Calculated properties

Formula	Case	Functional	Remark	Result
hydrogen-terminated germanium (110) with one Ge-H bond per top-layer atom	etch step (*Ge)(*GeH)GeF2 + HF(g) + HF(g) → (*GeH)GeF3 + *GeH + HF(g) (HF breaking the Ge-Ge back bond, with a second HF as the proton's relay; once the site has reacted with 1 HF), lateral cell size: 1.36 nm²	HSE06-D3(BJ)//r2SCAN+rVV10	its k-points omit Γ, so the gap may be too wide	calculated energy gap E_g of the thin slab with its surface states prior to the reaction 2.41 eV; highest occupied level of the slab relative to the vacuum level before reaction -5.42 eV; energy of the lowest unoccupied state of the initial slab, referenced to vacuum -3.01 eV; calculated thin-slab E_gap incl. surface states after reaction and desorption of any volatile product 2.43 eV; position of the slab's highest occupied electronic level after the step and loss of any gaseous product (vacuum level set to zero) -5.95 eV; lowest unoccupied orbital energy ε_LUMO of the slab relative to E_vac (post-step, any volatile product removed) -3.53 eV
α-cristobalite SiO2(101) with 4.9 single silanols per nm²	reaction O-SiH3* + MeNH2 → O-SiH2(NHMe)* + H2 (co-reactant's ligand exchange; following O-H* + SiH3(NiPr2) → O-SiH3* + HNiPr2; the grafted Si is bonded to one O of the surface), 1.63 nm² cell	HSE06-D3(BJ)//r2SCAN+rVV10	-	calculated initial band gap E_g of the thin slab with its surface states 7.51 eV; highest occupied level of the slab relative to the vacuum level before the reaction -8.86 eV; E_LUMO of the slab vs. vacuum (before the step) -1.35 eV; calculated band gap E_g of the thin slab with surface states at the transition-state geometry 5.82 eV; calculated energy gap of the reacted thin slab including surface states once any gaseous product has left 6.22 eV; ε_HOMO of the product slab relative to the vacuum level after removal of any volatile product -7.33 eV
Si(100)-(2×1) with one Si–OH and one Si–H on every dimer (same-side OH ordering along the row)	reaction O-H* + O-SiH2(NEt2)* → (O)2SiH2* + HNEt2 (later ligand exchange; following O-H* + SiH2(NEt2)2 → O-SiH2(NEt2)* + HNEt2; the grafted Si is bonded to one O of the surface), computational cell spanning 1.18 nm^2	HSE06-D3(BJ)//r2SCAN+rVV10	its k-points omit Γ, so the gap may be too wide	calculated initial band gap E_g of the thin slab with its surface states 1.99 eV; highest occupied level of the slab relative to the vacuum level before the reaction -4.84 eV; E_LUMO of the slab vs. vacuum (before the step) -2.85 eV; calculated band gap E_g of the thin slab with surface states at the transition-state geometry 1.94 eV
(2×1)-reconstructed Si0.5Ge0.5(100) surface with each dimer atom terminated by one hydrogen atom	etch step (*GeH)(*Si)2SiH + H2O2(g) → (*GeH)(*Si)SiH(OH) + *Si(OH) (H2O2 breaking the Si-Si back bond), Si site, nearest neighbors before the step: H 1.49 Å, Si 2.35 Å, Si 2.36 Å, Ge 2.46 Å, bond broken: 2.36 Å, cell area: 1.22 nm²	HSE06-D3(BJ)//r2SCAN+rVV10	its k-points omit Γ, so the gap may be too wide; one random arrangement of the alloy	calculated energy gap E_g of the thin slab with its surface states prior to the reaction 2.07 eV; highest occupied level of the slab relative to the vacuum level before reaction -5.27 eV; energy of the lowest unoccupied state of the initial slab, referenced to vacuum -3.20 eV; calculated thin-slab E_gap incl. surface states after reaction and desorption of any volatile product 2.16 eV; position of the slab's highest occupied electronic level after the step and loss of any gaseous product (vacuum level set to zero) -5.01 eV; lowest unoccupied orbital energy ε_LUMO of the slab relative to E_vac (post-step, any volatile product removed) -2.86 eV